DFT (PBE) gives monoclinic ordered Si₂.₅Ge₀.₅P₄ (Cc) (remark: doubtful) a reciprocal of the direction-averaged inverse hole effective mass of 2.082 m₀. SCAN predicts that rhombohedral Na₂ZrMoO₆ (R3) (remark: doubtful) has a reciprocal of the direction-averaged inverse hole effective mass of 3.917 m₀. r2SCAN meta-GGA predicts that Na2SrPbS4 (I-42m) has a reciprocal of the direction-averaged inverse hole effective mass of 1.324 m₀. DFT (PBE) gives rhombohedral AlInPAs (R3m) ((11-20) in-plane biaxial strain of +0.8%) a reciprocal of the direction-averaged inverse hole effective mass of 0.165 m₀, an elastic strain energy of 1.268 meV per atom and an average of the two in-plane principal stresses (tension taken as positive) of 1.028 GPa. DFT-LDA predicts that trigonal ordered Ga₀.₃₇₅Al₀.₆₂₅As (P3m1) ((11-20) in-plane biaxial strain of +1.2%) has a reciprocal of the direction-averaged inverse hole effective mass of 0.176 m₀, an elastic strain energy of 3.127 meV per atom and an average of the two in-plane principal stresses (tension taken as positive) of 1.851 GPa. r2SCAN+rVV10 predicts that monoclinic YSb₂BN₄ (Cm) (at 6 GPa) (remark: doubtful) has a reciprocal of the direction-averaged inverse hole effective mass of 0.824 m₀. GFN1-xTB (tight binding) gives monoclinic PbSi₇C₈ (Pm) a reciprocal of the direction-averaged inverse hole effective mass of 1.749 m₀. PBEsol+D3(BJ) gives monoclinic KO₃Cl a reciprocal of the direction-averaged inverse hole effective mass of 5.953 m₀. r2SCAN meta-GGA gives tetragonal AlBN₂ (P-4m2) (+2% biaxial (100) strain at constant perpendicular cell length) (remark: doubtful) a reciprocal of the direction-averaged inverse hole effective mass of 0.718 m₀. DFT (PBE) gives monoclinic ordered W₀.₅Mo₀.₅O₃ (P2₁/m) (ε_[001] = -1%, uniaxial) a reciprocal of the direction-averaged inverse hole effective mass of 1.738 m₀. AM05 predicts that rhombohedral Li₂HfMoO₆ (R3) has a reciprocal of the direction-averaged inverse hole effective mass of 2.622 m₀. DFT (PBEsol) predicts that cubic CsKTeCl₆ (F-43m) has a reciprocal of the direction-averaged inverse hole effective mass of 2.381 m₀. DFT (PBEsol) gives GaAl3AsSb3 (Cm) (+1% biaxial strain in the (100) plane) a reciprocal of the direction-averaged inverse hole effective mass of 0.111 m₀, an elastic strain energy of 2.005 meV per atom and an average of the two in-plane principal stresses (tension taken as positive) of 1.184 GPa. LDA (VWN) predicts that rhombohedral ZnSiN₂ (R3m) has a reciprocal of the direction-averaged inverse hole effective mass of 0.575 m₀. DFT (PBEsol) predicts that a sheet of B2PN (+1.6% uniaxial strain along a shortest lattice vector, other dimensions held) has a reciprocal of the direction-averaged inverse hole effective mass of 0.312 m₀, an elastic strain energy of 4.931 meV per atom and a uniaxial stress as force per unit width (positive for tension) of 2.763 N/m. PBE+D3(BJ) gives monoclinic GaAl₂B₃N₆ (Cm) (remark: doubtful) a reciprocal of the direction-averaged inverse hole effective mass of 0.809 m₀. DFT (PBEsol) gives tetragonal BaCdAsF (P4/nmm) a reciprocal of the direction-averaged inverse hole effective mass of 0.348 m₀. DFT (PBEsol) predicts that rhombohedral YSc₂In₂N₅ (R-3m) ((11-20) in-plane biaxial strain of +0.5%) has a reciprocal of the direction-averaged inverse hole effective mass of 0.414 m₀, an elastic strain energy of 0.656 meV per atom and an average of the two in-plane principal stresses (tension taken as positive) of 1.937 GPa. r2SCAN+D3(BJ) gives tetragonal GaAl₂SbAs₂ (I-4m2) a reciprocal of the direction-averaged inverse hole effective mass of 0.199 m₀. DFT (PBE) predicts that trigonal CdZn₅S₆ (P3m1) (+3% biaxial (0001) strain at constant perpendicular cell length) has a reciprocal of the direction-averaged inverse hole effective mass of 0.510 m₀, an elastic strain energy of 16.14 meV per atom and an average of the two in-plane principal stresses (tension taken as positive) of 4.037 GPa. DFT (PBEsol) predicts that trigonal ZrSi₅C₆ (P3m1) has a reciprocal of the direction-averaged inverse hole effective mass of 0.274 m₀. GLLB-SC predicts that orthorhombic B₃P₂N (Cmc2₁) has a reciprocal of the direction-averaged inverse hole effective mass of 0.368 m₀. DFT (PBEsol) predicts that monoclinic HfSnGe₄Si₂O₁₆ (C2/m) (+4.5% shear deformation between [001] and [010]) has a reciprocal of the direction-averaged inverse hole effective mass of 1.495 m₀, an elastic strain energy of 7.727 meV per atom and a stress in shear of 5.642 GPa. DFT (PBEsol) predicts that defect chalcopyrite ZnGa₂Se₄ (I-4) has a reciprocal of the direction-averaged inverse hole effective mass of 0.262 m₀. DFT (PBE) gives monoclinic Na₄AuCuP₂ (C2/m) (+3% biaxial (100) strain at constant perpendicular cell length) a reciprocal of the direction-averaged inverse hole effective mass of 0.496 m₀, an elastic strain energy of 7.302 meV per atom and an average of the two in-plane principal stresses (tension taken as positive) of 1.827 GPa. DFT (PBEsol) predicts that monoclinic YLaSi₂O₇ (C2) (remark: doubtful) has a reciprocal of the direction-averaged inverse hole effective mass of 2.422 m₀. mBJ gives Sr2HfTiO6 (Amm2) (+1.5% shear strain between [001] and [100]) (remark: doubtful) a reciprocal of the direction-averaged inverse hole effective mass of 1.603 m₀. GFN1-xTB (tight binding) predicts that anatase (TiO₂) (-3% biaxial (110) strain at constant perpendicular cell length) (remark: doubtful) has a reciprocal of the direction-averaged inverse hole effective mass of 1.396 m₀. As measured, unstrained TiO2 (anatase, I41/amd) has a hole mass of 0.8 m_e (298 K). DFT (PBE) gives monoclinic Ta₃SbO₁₀ (Pm) a reciprocal of the direction-averaged inverse hole effective mass of 2.258 m₀. DFT (PBE) predicts that monoclinic Li₆Hf₂S₇ (C2/c) (remark: doubtful) has a reciprocal of the direction-averaged inverse hole effective mass of 0.602 m₀. rev-vdW-DF2 gives trigonal ordered Sn₀.₅Ge₀.₅S₂ (P-3m1) (+2.25% shear deformation between [11-20] and [0001]) (remark: doubtful) a reciprocal of the direction-averaged inverse hole effective mass of 0.979 m₀. LDA (VWN) gives cubic perovskite BaTiO₃ (remark: doubtful) a reciprocal of the direction-averaged inverse hole effective mass of 1.150 m₀.